compound	space group	theory	result
rhombohedral Cr7Mn	R-3m, #166	DFT (r2SCAN)	principal EFG component V_zz at the Mn site 0.20 ×10²¹ V/m²; Mn-site field-gradient asymmetry parameter 0.00; magnitude of C_Q(Mn) 1.61 MHz; position of the highest-frequency peak in the manganese NQR spectrum 0.482 MHz
monoclinic C10H10Cl4I2N2O2U	C2/m, #12	r2SCAN+rVV10	principal EFG component V_zz at the N site 1.81 ×10²¹ V/m²; N-site field-gradient asymmetry parameter 0.58; magnitude of C_Q(N) 0.894 MHz; position of the highest-frequency peak in the nitrogen NQR spectrum 0.800 MHz; principal EFG component V_zz at the U site 75.9 ×10²¹ V/m²; U-site field-gradient asymmetry parameter 0.02
GdCoSi3	I4mm	DFT (r2SCAN)	principal EFG component V_zz at the Gd site 4.09 ×10²¹ V/m²; Gd-site field-gradient asymmetry parameter 0.00; magnitude of C_Q(Gd) 125 MHz; position of the highest-frequency peak in the gadolinium NQR spectrum 62.7 MHz; principal EFG component V_zz at the Co site -1.78 ×10²¹ V/m²; Co-site field-gradient asymmetry parameter 0.00
orthorhombic LaPdSi2	Cmcm, #63	DFT (r2SCAN)	principal EFG component V_zz at the La site 3.89 ×10²¹ V/m²; La-site field-gradient asymmetry parameter 0.38; magnitude of C_Q(La) 19.4 MHz; position of the highest-frequency peak in the lanthanum NQR spectrum 4.09 MHz; principal EFG component V_zz at the Pd site 2.48 ×10²¹ V/m²; Pd-site field-gradient asymmetry parameter 0.60
tetragonal SrMgRuGa2	P4/mmm, #123	DFT (r2SCAN)	principal EFG component V_zz at the Sr site 0.37 ×10²¹ V/m²; Sr-site field-gradient asymmetry parameter 0.00; magnitude of C_Q(Sr) 2.71 MHz; position of the highest-frequency peak in the strontium NQR spectrum 0.451 MHz; principal EFG component V_zz at the Mg site -4.33 ×10²¹ V/m²; Mg-site field-gradient asymmetry parameter 0.00
Pt2Ge3	R-3c	DFT (r2SCAN)	principal EFG component V_zz at the Ge site 18.4 ×10²¹ V/m²; Ge-site field-gradient asymmetry parameter 0.33; magnitude of C_Q(Ge) 87.4 MHz; position of the highest-frequency peak in the germanium NQR spectrum 14.4 MHz
rhombohedral Ag6Zn12Al	R-3, #148	DFT (r2SCAN)	principal EFG component V_zz at the Ag site 4.20 ×10²¹ V/m²; Ag-site field-gradient asymmetry parameter 0.17; principal EFG component V_zz at the Al site 0.88 ×10²¹ V/m²; Al-site field-gradient asymmetry parameter 0.00; magnitude of C_Q(Al) 3.11 MHz; position of the highest-frequency peak in the aluminum NQR spectrum 0.933 MHz
tetragonal Sc4TiAl3	P4/mmm, #123	DFT (r2SCAN)	principal EFG component V_zz at the Sc site 0.55 ×10²¹ V/m²; Sc-site field-gradient asymmetry parameter 0.77; magnitude of C_Q(Sc) 2.94 MHz; position of the highest-frequency peak in the scandium NQR spectrum 0.591 MHz; principal EFG component V_zz at the Ti site 0.07 ×10²¹ V/m²; Ti-site field-gradient asymmetry parameter 0.00
PuWC2	Pnma	DFT (r2SCAN)	principal EFG component V_zz at the W site 17.9 ×10²¹ V/m²; W-site field-gradient asymmetry parameter 0.70
triclinic CuSeO4·H2O	P-1, #2	r2SCAN+U	principal EFG component V_zz at the Se site -2.16 ×10²¹ V/m²; Se-site field-gradient asymmetry parameter 0.79
tetragonal Ti5B2Sb	I4/mcm, #140	DFT (r2SCAN)	principal EFG component V_zz at the B site 0.47 ×10²¹ V/m²; B-site field-gradient asymmetry parameter 0.05; magnitude of C_Q(B) 0.462 MHz; position of the highest-frequency peak in the boron NQR spectrum 0.231 MHz; principal EFG component V_zz at the Sb site 9.04 ×10²¹ V/m²; Sb-site field-gradient asymmetry parameter 0.00
tetragonal MoPd9Zn2	P4/mmm, #123	DFT (r2SCAN)	principal EFG component V_zz at the Mo site 2.58 ×10²¹ V/m²; Mo-site field-gradient asymmetry parameter 0.00; magnitude of C_Q(Mo) 1.37 MHz; position of the highest-frequency peak in the molybdenum NQR spectrum 0.412 MHz; principal EFG component V_zz at the Zn site 0.32 ×10²¹ V/m²; Zn-site field-gradient asymmetry parameter 0.00
orthorhombic YNiSn4	Cmmm, #65	DFT (r2SCAN)	principal EFG component V_zz at the Y site -0.83 ×10²¹ V/m²; Y-site field-gradient asymmetry parameter 0.52; principal EFG component V_zz at the Ni site 0.49 ×10²¹ V/m²; Ni-site field-gradient asymmetry parameter 0.15; magnitude of C_Q(Ni) 1.91 MHz; position of the highest-frequency peak in the nickel NQR spectrum 0.961 MHz
L12 La3In	Pm-3m	DFT (r2SCAN)	principal EFG component V_zz at the La site 15.0 ×10²¹ V/m²; La-site field-gradient asymmetry parameter 0.00; magnitude of C_Q(La) 74.7 MHz; position of the highest-frequency peak in the lanthanum NQR spectrum 16.0 MHz; principal EFG component V_zz at the In site 0.00 ×10²¹ V/m²
C10H7BrClNO	P-1	r2SCAN+rVV10	principal EFG component V_zz at the Cl site 34.5 ×10²¹ V/m²; Cl-site field-gradient asymmetry parameter 0.14; magnitude of C_Q(Cl) 68.2 MHz; position of the highest-frequency peak in the chlorine NQR spectrum 34.2 MHz
tetragonal Ce2CoGa9Ge2	P4/nmm, #129	DFT (r2SCAN)	principal EFG component V_zz at the Co site 0.97 ×10²¹ V/m²; Co-site field-gradient asymmetry parameter 0.00; magnitude of C_Q(Co) 9.85 MHz; position of the highest-frequency peak in the cobalt NQR spectrum 2.11 MHz
hexagonal Zr10In3Bi3	P-62m, #189	DFT (r2SCAN)	principal EFG component V_zz at the In site 10.6 ×10²¹ V/m²; In-site field-gradient asymmetry parameter 0.75; magnitude of C_Q(In) 198 MHz; position of the highest-frequency peak in the indium NQR spectrum 31.5 MHz; principal EFG component V_zz at the Bi site -23.7 ×10²¹ V/m²; Bi-site field-gradient asymmetry parameter 0.85
tetragonal La4Y4Sc	I4/mmm, #139	DFT (r2SCAN)	principal EFG component V_zz at the La site 2.73 ×10²¹ V/m²; La-site field-gradient asymmetry parameter 0.44; magnitude of C_Q(La) 13.6 MHz; position of the highest-frequency peak in the lanthanum NQR spectrum 2.86 MHz; principal EFG component V_zz at the Y site -2.83 ×10²¹ V/m²; Y-site field-gradient asymmetry parameter 0.73
monoclinic Ca2YHfP4	P2/m, #10	DFT (r2SCAN)	principal EFG component V_zz at the Y site 0.74 ×10²¹ V/m²; Y-site field-gradient asymmetry parameter 0.51; principal EFG component V_zz at the Hf site -4.57 ×10²¹ V/m²; Hf-site field-gradient asymmetry parameter 0.21; magnitude of C_Q(Hf) 372 MHz; position of the highest-frequency peak in the hafnium NQR spectrum 79.5 MHz
monoclinic SrMg3Ga	P2_1/m, #11	DFT (r2SCAN)	principal EFG component V_zz at the Sr site 3.84 ×10²¹ V/m²; Sr-site field-gradient asymmetry parameter 0.16; magnitude of C_Q(Sr) 28.3 MHz; position of the highest-frequency peak in the strontium NQR spectrum 4.71 MHz; principal EFG component V_zz at the Ga site -2.88 ×10²¹ V/m²; Ga-site field-gradient asymmetry parameter 0.49
hexagonal Ta5N6	P6_3/mcm, #193	DFT (r2SCAN)	principal EFG component V_zz at the N site 0.77 ×10²¹ V/m²; N-site field-gradient asymmetry parameter 0.74; magnitude of C_Q(N) 0.383 MHz; position of the highest-frequency peak in the nitrogen NQR spectrum 0.358 MHz
K2MgHfS4	P2/m	DFT (r2SCAN)	principal EFG component V_zz at the Mg site 0.75 ×10²¹ V/m²; Mg-site field-gradient asymmetry parameter 0.18; magnitude of C_Q(Mg) 3.60 MHz; position of the highest-frequency peak in the magnesium NQR spectrum 1.07 MHz; principal EFG component V_zz at the Hf site -14.3 ×10²¹ V/m²; Hf-site field-gradient asymmetry parameter 0.27
monoclinic InGa6Sn2	C2/m, #12	DFT (r2SCAN)	principal EFG component V_zz at the In site -12.1 ×10²¹ V/m²; In-site field-gradient asymmetry parameter 0.47; magnitude of C_Q(In) 226 MHz; position of the highest-frequency peak in the indium NQR spectrum 37.0 MHz; principal EFG component V_zz at the Sn site 12.9 ×10²¹ V/m²; Sn-site field-gradient asymmetry parameter 0.49
rhombohedral LaAlH6	R-3m, #166	DFT (r2SCAN)	principal EFG component V_zz at the La site -0.33 ×10²¹ V/m²; La-site field-gradient asymmetry parameter 0.00; magnitude of C_Q(La) 1.67 MHz; position of the highest-frequency peak in the lanthanum NQR spectrum 0.357 MHz; principal EFG component V_zz at the Al site -1.96 ×10²¹ V/m²; Al-site field-gradient asymmetry parameter 0.00